When CsRb2Ir3S6 [Cm] is calculated with HSE06 hybrid DFT, the formation energy is -0.82 eV per atom.
We ran HSE06+D3(BJ) on Mo3S3Se2Te [Cm] and found that its formation energy is -0.83 eV per atom.
We ran HSE06 hybrid DFT on YOH [R-3m] and found that its formation energy is -2.41 eV per atom.
When RhCuAl [P-3m1] is calculated with SevenNet-0 (machine-learned potential), the formation energy is -0.63 eV per atom.
We ran r2SCAN meta-GGA on Zr2TiO [C2/c] and found that its formation energy is -1.48 eV per atom.
We ran DFT (PBEsol) on La6BiSe12 [R-3] and found that its formation energy is -1.55 eV per atom.
When TiHfZr2 [Cmmm] is calculated with optB86b-vdW, the formation energy is 0.09 eV per atom.
When Ta3Nb3Ir2 [Pmm2] is calculated with HSE06 hybrid DFT (remark: doubtful: it includes the strain energy of another functional's geometry), the formation energy is -0.58 eV per atom.
We ran DFT-LDA on CdLaYAl [F-43m] and found that its formation energy is -0.35 eV per atom.
We ran PET-MAD-S 1.6 (machine-learned potential) on Zr3TiV4Ge4 [I4mm] and found that its formation energy is -0.71 eV per atom.
When VTa4 [R-3m] is calculated with HSE06 hybrid DFT (remark: doubtful: it includes the strain energy of another functional's geometry), the formation energy is 0.04 eV per atom.
We ran DFT-LDA on PdAu2Zn [P4mm] (remark: doubtful: it includes the strain energy of another functional's geometry) and found that its formation energy is -0.24 eV per atom.
When VMoPtNi [Pmmm] is calculated with DFT (PBEsol), the formation energy is -0.30 eV per atom.
When LiRbHgTe [F-43m] is calculated with HSE06 hybrid DFT, the formation energy is -0.63 eV per atom.
When Ti2SiMoC4 [P3m1] is calculated with r2SCAN meta-GGA, the formation energy is -0.11 eV per atom.
We ran WC on In2B3P4As [R3m] (remark: doubtful: it includes the strain energy of another functional's geometry) and found that its formation energy is -0.06 eV per atom.